First-principles data

[r2SCAN meta-GGA] RbNaMgO2 (space group C2/c), under biaxial strain of +3% in the (001) plane, other dimensions fixed: E_strained − E_unstrained = 10.49 meV atom⁻¹, mean biaxial stress (tension positive) = 3.259 GPa